| Crystal | Symmetry | Case | Functional | Remark | Result |
|---|---|---|---|---|---|
| SiOCH, modeled as methylated amorphous SiO2 with 2.8 Si-CH3 and 1.4 OH per nm² | - | reaction O-H* + Zr(NMe2)4 → O-Zr(NMe2)3* + HNMe2 (Zr(NMe2)4 = tetrakis(dimethylamido)zirconium), surface cell area 1.45 nm² | r2SCAN+rVV10 | one patch of a glass that a learned potential made; the slab may have a lower form | length of the new Zr-O bond in the product 2.02 Å |
| vapor-phase ligand metathesis of WCl6 with SiH2I2 giving WCl5I and SiH2ClI | - | - | CCSD(T)//ωB97X-D3(BJ) | not checked against measurements | enthalpy change of the reaction at 298 K -9.6 kJ/mol |
| amorphous InGaZnO4 | - | In atom (neighbours O at 2.09, 2.11, 2.17, 2.19 and 2.24 Å; nearest metal Ga at 2.93 Å; 2.75 Å from the defect) at interstitial H (charge 0; as H on metal; nearest metals Zn at 1.7 Å, Ga at 2.4 Å, In at 2.7 Å, Zn at 2.8 Å and Ga at 2.9 Å) | r²SCAN | a learned potential made the glass; the structure isn't a minimum in HSE06; this form is never the stable one in HSE06 | s-projected atomic spin population (PAW sphere) -0.002 electrons; p spin population ρp inside the atom's PAW sphere -0.002 electrons; on-site d spin population (PAW sphere) -0.001 electrons |
| monoclinic HfO2 | P21/c | As on O's site, on the O site with 3 Hf neighbours at a mean 2.08 Å, net spin 1 μB at charge +2 and 0 μB at charge +1, in a metastable form at charge +1 | HSE | it has rearranged away from the named sites; one charge is never the lowest (negative U); such energies were too low in their lab check | vertical optical emission energy, conduction band to defect, charge +2 before capture 2.05 eV; vertical defect-to-conduction-band transition energy, initial charge +1 3.90 eV |
| the reaction RhCl(PF3)2* + BH2* → Rh(PF3)2* + BH2Cl* on Rh(211) | - | - | harmonic transition-state theory on RPBE//rev-vdW-DF2 | a bond is so stretched that an adsorbate may be little more than its pieces; the barrier may be far too high, as the path may not begin at the reactant's lowest pose; the path may not begin at the reactant's pose; only an estimate, as no saddle converged; further bonds break past the saddle | log10 of the forward rate constant in s⁻¹ at 200 °C, per site at unit coverages 3.5; log10 of the forward rate constant in s⁻¹ at 300 °C, per site at unit coverages 5.0; log10 of the forward rate constant in s⁻¹ at 400 °C, per site at unit coverages 6.1 |
| bare Ru(0001) | - | reaction [C5H7O2]* + Ru(cymene)(chd) → [C5H7O2]Ru(cymene)* + chd (Ru(cymene)(chd) = (1,3-cyclohexadiene)(p-cymene)ruthenium) at a full inhibitor layer of acetylacetone (enol) (bound by Hacac → C5H7O2* + ½ H2; 2.5 per nm²), less one molecule per cell,, 1.57 nm² cell, gas at 10 Pa | transition-state theory on optB88-vdW//r2SCAN+rVV10 | not checked against measurements; from a constrained structure, not a true saddle; the true top may be higher; with estimated vibrations | common logarithm of the forward reaction rate coefficient (per second, from the adsorbed state) at 250 °C 1.6 |
| Mo | Im-3m, No. 229 | carbon interstitial defect, C at the most stable site, with 6 Mo neighbors, diamond reference | RPBE on rescaled r2SCAN geometries | the same calculation in r2SCAN missed its lab check on heats of solution | solution energy without ZPE correction 1.26 eV |
| Si(100)-(2×1) with 0.5 ML NH2 and 0.5 ML H (one of each on every dimer, NH2 all on one side of the row) | - | band of the rock of NH2 bonded to Si (4 modes per cell) at the reacting site before the step N-H* + HfCl4 → N-HfCl3* + HCl, 1.2 nm² surface cell | r2SCAN+rVV10 | - | harmonic wavenumber of the lowest mode in the band 859 1/cm; ω_harm (highest mode of the band) 874 1/cm |
| HfN | Fm-3m, No. 225 | slip by 1/2[1-10] on the (110) plane, εzz = +3% (z ∥ plane normal), enthalpy at the corresponding fixed σzz | PBEsol on r2SCAN geometries | not checked against measurements | unstable stacking fault energy γ_usf with relaxation only normal to the slip plane 968 mJ/m² |
| the reaction CH2NH2* → CH2NH* + H* on Ir(111) | - | - | RPBE//rev-vdW-DF2 | not checked against measurements | reaction energy for separately adsorbed reactants and products 0.27 eV |
| gaseous Cu(OtBu)⁺ | - | cation of: (tert-butoxo)copper | ωB97M-V//ωB97X-D3(BJ) | - | ground-state multiplicity 2 |